At the HSE12s level, Y4Lu4C3N [C2/m] shows a density of states within about 0.4 eV of the Fermi level of 0.453 states/eV per atom.
At the r2SCAN+rVV10 level, a neutral Co-on-Ni antisite (site 1 of 4) in IrCoNi4Al6 [I4mm] (24-atom cell) shows a density of states within about 0.4 eV of the Fermi level of 0.393 states/eV per atom, a spin polarisation near the Fermi level of -4.10 %, a net spin moment of the cell of 3.238 μB and a largest spin moment on one atom of 0.936 μB.
According to PET-OMat-S+D3(BJ) (machine-learned potential), PtIBrCl [C2] has a transverse speed of sound in a polycrystal of 1.260 km/s and an elastic Debye temperature of 137.6 K.
According to rev-vdW-DF2, a neutral Sc vacancy (5-fold site) in Sc8P3Te3S [R-3m] (30-atom cell) has a density of states within about 0.4 eV of the Fermi level of 0.549 states/eV per atom.
According to GGA-PBEsol, cadmium replacing silver (Cd_Ag) (site 3 of 4) in Pd3Ag7 [P-1] (1 in 21) has a density of states within about 0.4 eV of the Fermi level of 0.310 states/eV per atom.
At the LDA level, CsAlTe2 [C2/c] shows a theoretical band gap of 1.91 eV.
At the MS-PBEl level, Mo3ReS5Se3 [Cm] shows a density of states within about 0.4 eV of the Fermi level of 0.254 states/eV per atom.
According to optPBE-vdW, Sr4SnO6 [R-3c] (remark: doubtful) has a hole mass (harmonic mean over directions) of 4.382 m_e.
At the GGA-PBEsol level, BaPtAuAs2 [Cmme] shows a density of states within about 0.4 eV of the Fermi level of 0.294 states/eV per atom.
According to HSE, LaWB4 [Cmmm] has a density of states within about 0.4 eV of the Fermi level of 0.060 states/eV per atom.
At the mTASK level, the (10-10) facet of Mg3RhAg2 [P-3m1] (11.8 Å film) shows a density of states within about 0.2 eV of the Fermi level of 0.329 states/eV per atom.
At the GGA-PBEsol level, the (0001) surface of NpPd3 [P63/mmc] (7.1 Å film) shows a mean distance to the nearest neighbour of 2.815 Å, a distance between the film's outermost nuclei of 4.957 Å and a shortest distance between two atoms of 2.799 Å.